DFT results

At the DFT-HSE06 level, ErSeF (P4/nmm) (on the lattice of ErSF) shows a calculated band gap of 0.00 eV. At the DFT-HSE06 level, trirutile nickel tantalate shows a calculated band gap of 4.30 eV. At the r2SCAN+rVV10 level, LaLuNb2O8 (lanthanum lutetium niobium oxide) (Cm) (-1% biaxial strain in the (001) plane) shows an energy relative to the unstrained cell of 2.009 meV/atom and a mean in-plane stress, positive in tension of -2.443 GPa. According to DFT-PBEsol, Mo2IrNi (P4/mmm) has an energy of formation of -0.16 eV/atom. According to DFT-PBEsol, intermetallic CaYPd4Mg2 (P-6m2) has a lowest optical phonon at the zone centre (negative if imaginary) of 65.17 cm⁻¹, a resistivity from phonons at 300 K (in the basal plane) of 10.22 μΩ cm, a resistivity from phonons at 300 K (along c) of 15.63 μΩ cm, an electron-phonon coupling constant λ of 0.196 and an electrons' mean free path at 300 K of 13.08 nm. At the MACE-MPA-0 (machine-learned potential) level, Ir2ZnGa (P4/mmm) shows an energy of formation of -0.33 eV/atom. According to DFT (LDA), Na3Ag2AuF6 (sodium silver gold fluoride) (C2/m) (+0.8% biaxial strain in the (001) plane) has a calculated band gap of 1.90 eV. According to N12-SX, Rb2NaInCl4 (rubidium sodium indium chloride) (P2/m) (on the lattice of Rb2NaInBr4) has a calculated band gap of 4.19 eV. At the MACE-MPA-0 (machine-learned potential) level, CrPbS2 (chromium lead sulfide) (R-3m) shows an elastic constant C11 of 81.63 GPa, an elastic constant C12 of 36.40 GPa, an elastic constant C13 of 31.75 GPa, an elastic constant C33 of 104.6 GPa and an elastic constant C44 of -1.50 GPa. At the r2SCAN+SOC level, intermetallic TaRu3AlZn (I4/mmm) shows a volume of 14.2 Å³/atom. At the DFT-PBEsol level, ScIn3O6 (scandium indium oxide) (R3) shows an energy of formation of -2.11 eV/atom. According to DFT (LDA), HfZrSe2Te2 (P-3m1) has a volume of 25.4 Å³/atom.